According to r2SCAN+rVV10, Ni (#225) has a net spin moment of 0.7 μB/atom. In experiments on Ni (Fm-3m), the saturation moment per atom is 0.606 μB (fcc, 0 K). According to PBE+U, CuFe4O8Zn (#160) has a net spin moment of 0.8 μB/atom. As measured, Cu0.5Zn0.5Fe2O4 (alloy, Fd-3m) has a saturation moment per atom of 0.671 μB. According to LDA, CrTaTe4 (P2/m) (+2% uniaxial strain along [010], other dimensions held) has a net spin moment of 0.4 μB/atom. At the r²SCAN level, NiO6Sr2W (#87) shows a net spin moment of 0.2 μB/atom. At the optB86b-vdW level, Co3Fe (#25) (-3% equibiaxial strain in (010)) shows a net spin moment of 1.8 μB/atom. At the GGA-PBEsol level, BaEuO6Ti2 (#123) shows a net spin moment of 0.7 μB/atom. At the LDA level, Bi2CoLi6 (#189) shows a net spin moment of 0.1 μB/atom. According to r²SCAN, L12 Ni3Si (in the unit cell of Ni3Ge) has a net spin moment of 0.0 μB/atom.